DFT results

rev-vdW-DF2 gives Nb_4/ML-MoSe2 (ML = monolayer) (lowest-energy structure found, unreacted with the surface) (remark: the same calculation in r2SCAN+rVV10 missed its lab check; the program warned about an electronic state) an energy to remove one atom from the cluster as an isolated adatom of 2.94 eV and an E_bind per atom, free-atom reference (positive = stable) of 4.61 eV.
DFT (PBEsol) predicts that Ta_5 cluster on the clean ZrN(100) surface (lowest-energy structure found, unreacted with the surface) (remark: the same calculation in r2SCAN+rVV10 missed its lab check; the program warned about an electronic state) has an energy to remove one atom from the cluster as an isolated adatom of 1.74 eV.